Computed values

clean Cu(111), Cl atom (bonded to 3 Cu of the surface) of reacted SiCl2 (split into ClSi (on Cu) and Cl (on Cu)), coverage = 1.14/nm2 by r2SCAN+rVV10 (remark: other products may be lower) => shortest bond length Cl-Cu (to the surface) 2.35 Å, longest bond length Cl-Cu (to the surface) 2.37 Å, height above the adsorbate-free surface's top heavy atom 1.9 Å